polar orthorhombic (Pca21) Hf0.5Zr0.5O2, (001) film at -3% biaxial strain, one quasi-random Hf16Zr16O64 cell, lowest unconstrained path found for polarization reversal in 32 formula units | HSE06 on r2SCAN+rVV10 geometries | computed E$_{gap}$ (at the transition state): 5.68 eV
La-doped m-ZrO$_{2}$ (P21/c), 6.25 cat% La, with 1.56% compensating O vacancies, no applied stress, one SQS realization with cell contents Zr$_{30}$La$_{2}$O$_{63}$ | HSE06 on r2SCAN+rVV10 geometries (remark: not checked against measurements) | computed E$_{gap}$ (counting any defect levels): 5.00 eV
antipolar Pbca Hf$_{0.5}$Zr$_{0.5}$O$_{2}$ co-doped with 6.25% Sc on the cation sublattice and 3.12% F on the anion sublattice, no applied stress, one SQS realization with cell contents Hf$_{15}$Zr$_{15}$Sc$_{2}$O$_{62}$F$_{2}$ | r2SCAN+rVV10 (remark: not checked against measurements) | computed E$_{gap}$ (counting any defect levels): 4.51 eV
wurtzite GaN doped with 4.17% Yb on the cation sites, stress-free, single Ga$_{46}$Yb$_{2}$N$_{48}$ special quasirandom structure, collective polarization reversal through the hexagonal-BN-like intermediate | HSE06 on r2SCAN+rVV10 geometries (remark: 4f levels left out) | computed E$_{gap}$ (at the transition state): 2.66 eV
La-Ta co-doped m-ZrO$_{2}$ (P21/c), 12.5 cat% La and 12.5 cat% Ta, no applied stress, one SQS realization with cell contents Zr$_{24}$La$_{4}$Ta$_{4}$O$_{64}$ | hybrid DFT (HSE06) (remark: not checked against measurements) | computed E$_{gap}$ (counting any defect levels): 5.00 eV
aluminum-doped Hf$_{0.5}$Zr$_{0.5}$O$_{2}$ in the polar Pca2_1 phase, Al on 6.25% of cation sites with compensating V_O on 1.56% of O sites, (001) film, in-plane biaxial strain -3%, a single quasi-random Hf$_{15}$Zr$_{15}$Al$_{2}$O$_{63}$ configuration | r2SCAN+rVV10 (remark: not checked against measurements) | computed E$_{gap}$ (counting any defect levels): 4.16 eV
polar orthorhombic (Pca21) ZrO$_{2}$, in-plane lattice fixed to the polar phase's (111) plane at 0% biaxial strain, most stable orientation of this phase | r2SCAN+rVV10 (remark: not checked against measurements) | computed E$_{gap}$: 4.40 eV
RP-phase Sr$_{2}$TiO$_{4}$ co-doped with 1 La at the Sr site and 1 Al at the Ti site per 4 f.u., lowest-energy configuration found, zero stress, space group Pmm2 | HSE06 on r2SCAN+rVV10 geometries (remark: not checked against measurements) | computed E$_{gap}$: 3.39 eV